Calculated properties

B2GP-PLYP-D3(BJ)//ωB97X-D3(BJ) predicts that the gas-phase ion-pair formation e⁻ + Rh(NH2)(chd) → Rh(NH2)⁻ + chd⁺ + e⁻ (chd: 1,3-cyclohexadiene) (remark: not checked against measurements; the double hybrid and the other functionals disagree) has a thermochemical reaction threshold ΔE(0 K) of 10.76 eV.